Simulation summary

DFT-HSE06 predicts that the Ga-Zr pair (Ga_Al–Zr_Al) in α-Al₂O₃ (charge 0, spin 1/2, about C1 symmetry, nucleus: O with 3 Al at 1.80 to 1.96 Å and 1 Zr at 2.07 Å, 2.07 Å from the atom with the most spin) (remark: this charge is never the stable one) has a principal component of A(¹⁷O) with the smallest absolute value of 5.57 MHz, an intermediate-magnitude principal value of the ¹⁷O hyperfine tensor of 5.78 MHz, a ¹⁷O HFC principal value Aii (greatest in magnitude) of -12.9 MHz and a core-polarization contribution to the ¹⁷O isotropic hyperfine coupling constant of 3.24 MHz.
DFT-HSE06 predicts that Ti on Zr's site next to a vacancy of O in monoclinic ZrO2 (P21/c) (charge -1, spin 1/2, on the O site with 3 Zr at a mean 2.09 Å, about C1 symmetry, nucleus: O with 2 Zr at 2.03 to 2.12 Å and 1 Ti at 2.04 Å, 2.04 Å from the atom with the most spin) has a principal component of A(¹⁷O) with the smallest absolute value of 3.75 MHz, an intermediate-magnitude principal value of the ¹⁷O hyperfine tensor of 7.16 MHz, a ¹⁷O HFC principal value Aii (greatest in magnitude) of 8.03 MHz and a core-polarization contribution to the ¹⁷O isotropic hyperfine coupling constant of -0.79 MHz.